Within r2SCAN+rVV10, Ca-doped antipolar orthorhombic Pbca Hf0.25Zr0.75O2 with 6.25% Ca on the cation sites and 3.12% charge-compensating O vacancies on the O sites (cell and ions relaxed to zero stress, single Zr23Hf7Ca2O62 SQS cell) is found to have an ECN of O of 3.4 and a mean bond length around O of 2.141 angstrom.
Within r2SCAN+rVV10, the polar Pca2₁ phase of ZrO2 with 6.25 cat.% Al and 6.25 cat.% Ta (epitaxially strained to the (001) plane of the polar phase at +2% biaxial strain, in its own lowest-energy orientation, single Zr28Al2Ta2O64 SQS) is found to have an ECN of O of 3.1 and a mean bond length around O of 2.114 angstrom.
Within r2SCAN+rVV10, Ba-doped antipolar orthorhombic Pbca Hf0.5Zr0.5O2 with 6.25% Ba on the cation sites and 3.12% charge-compensating O vacancies on the O sites (epitaxially strained to the (001) plane of the polar phase at +2% biaxial strain, in its own lowest-energy orientation, single Hf15Zr15Ba2O62 SQS) is found to have an ECN of O of 3.2 and a mean bond length around O of 2.141 angstrom.
Within r2SCAN+rVV10, Zn0.67Mg0.33O in the flat-layer P6_3/mmc-type hexagonal structure (planarity imposed), cation sites 2.08% occupied by Ce and 2.08% vacant for charge neutrality (cell and ions relaxed to zero stress, single Zn30Mg16CeO48 SQS cell) is found to have an ECN of O of 4.5 and a mean bond length around O of 2.035 angstrom.
Within r2SCAN+rVV10, the tetragonal P42/nmc phase of Hf0.5Zr0.5O2 with Mg on 3.12% of the cation sublattice, 1.56% of O sites vacant for charge compensation and a further 1.56% vacant without compensation (cell and ions relaxed to zero stress, single Zr16Hf15MgO62 SQS cell) is found to have an ECN of O of 3.3 and a mean bond length around O of 2.141 angstrom.